Simulation summary

- CeIrSi3 [I4mm]: HSE12s (remark: doubtful) magnetic moment per atom 0.2 Bohr magnetons per atom
- CoTi2 [I4/mmm]: LDA magnetic moment per atom 0.0 Bohr magnetons per atom
- Ni5Pb [R32]: AM05 magnetic moment per atom 0.1 Bohr magnetons per atom
- FeGa2S4 [P-42m]: r2SCAN+SOC (remark: not the ground state) magnetic moment per atom 0.6 Bohr magnetons per atom
- BrClCu [P21/m], with the lattice vectors of AgBrCl: HSE06+D3(BJ) magnetic moment per atom 0.3 Bohr magnetons per atom
- Co3Si [Pm-3m], +1.5% biaxial strain in the (111) plane: AM05 magnetic moment per atom 0.3 Bohr magnetons per atom
- AuNi3 [Pm-3m]: HISS magnetic moment per atom 0.6 Bohr magnetons per atom [expt.: Ni0.75Au0.25 (alloy, Fm-3m): saturation moment per atom 0.32 μB (quenched solid solution, from saturation magnetisation extrapolated to 0 K)]
- F6LuNi [R-3], with the lattice vectors of LuRhF6: HSE magnetic moment per atom 0.1 Bohr magnetons per atom